La5PAs4 in Immm, (100) surface, 8.6 Å film | HSE06 | calculated band gap 0.46 eV
Ag2Au8Sc in C2/m, no. 12 | PBEsol | volume 17.1 Å³/atom
Ca8Sr4Ba in C2/m, no. 12, (110) slab, film 10.3 angstroms in thickness | r²SCAN | mean distance to the nearest neighbour 3.917 Å | distance between the film's outermost nuclei 9.741 Å | shortest distance between two atoms 3.837 Å
Pd3ScYMg in I4/mmm, no. 139 | r2SCAN+D3(BJ) | formation energy -0.84 eV/atom